When Sc2AlGa3As6 (P31m) is calculated with r2SCANh (remark: doubtful: it includes the strain energy of another functional's geometry), the energy of mixing ΔE_mix (reference states: AlGaAs2 and ScGaAs2, both in space group P3m1) is 12.65 meV per atom.